DFT results

La4Te2Se2HF3 (space group Cm, no. 8) by PET-MAD-S 1.6 (machine-learned potential) => bulk modulus 73 GPa
Sc7In (space group Fm-3m, no. 225) by PBEsol => bulk modulus 60 GPa
Ti4IrRh (space group P4/mmm, no. 123) by HSE06 => bulk modulus 194 GPa
K3Sc2AlSb3H3 (space group R3, no. 146) by PET-MAD-S 1.6+D3(BJ) (machine-learned potential) => bulk modulus 21 GPa
KNa2Sc3Se6 (space group Cm, no. 8) by PBEsol => bulk modulus 45 GPa
ordered Ba0.5Sr0.5Mg2 (space group F-43m, no. 216) by r2SCAN => bulk modulus 25 GPa
Cd7ZnTe8 (space group P3m1) by PET-MAD-S 1.6 (machine-learned potential) => bulk modulus 38 GPa
Pd2AuIn (space group P4/mmm, no. 123) by HISS => bulk modulus 149 GPa
AlInSSe2 (space group Cc, no. 9) by PBEsol => bulk modulus 27 GPa
InTeS (space group Cmcm, no. 63) by PBEsol => bulk modulus 41 GPa
Sn7STe6 (space group R-3m, no. 166) by PET-OMAD-S (machine-learned potential) => bulk modulus 45 GPa
MoGaO4 (space group Cmmm, no. 65) by PBEsol => bulk modulus 229 GPa
In2AlSbAs2 (space group P3m1, no. 156) by PET-MAD-S 1.6 (machine-learned potential) => bulk modulus 55 GPa
ordered Zn0.25Cd0.75Te (space group Pmm2, no. 25) by PBEsol => bulk modulus 43 GPa
CaNiGeSi2 (space group I4mm, no. 107) by PET-OMat-S (machine-learned potential) => bulk modulus 88 GPa
Ca2ZnO3 (space group C2/m, no. 12) by rigid-ion Morse (force field) => bulk modulus 129 GPa
RbK2TlCl4 (space group P2/m, no. 10) by PBEsol => bulk modulus 19 GPa
YTaAl4 (space group F-43m, no. 216) by PET-MAD-S 1.6 (machine-learned potential) => bulk modulus 108 GPa
BeHg6Te7 (space group R3m, no. 160) by PBEsol => bulk modulus 43 GPa
Zr2SnN (space group R-3m, no. 166) by HSE06 => bulk modulus 149 GPa
AgPSnS4 (space group Imma, no. 74) by PET-OMAD-S (machine-learned potential) => bulk modulus 69 GPa
Ca4Pd4MgZn (space group C2/m, no. 12) by PBEsol => bulk modulus 65 GPa
MgCuAl (space group Imma, no. 74) by vdW-DF2 => bulk modulus 70 GPa
MgZn2Se3 (space group P3m1, no. 156) by PBEsol => bulk modulus 58 GPa